ωB97M-V//ωB97X-D3(BJ) gives the gas-phase dissociation Co(C2Me2)(CO)2(NO)⁺ → Co(C2Me2)(CO)(NO)⁺ + CO (C2Me2: 2-butyne) (remark: not checked against measurements; far from the other functionals; spin-contaminated) a dissociation energy at 0 K of 0.83 eV.

ωB97M-V//ωB97X-D3(BJ) gives the gas-phase dissociation La(NHMe)3⁻ → La(NHMe)2 + NHMe⁻ (remark: not checked against measurements) a dissociation energy at 0 K of 3.43 eV.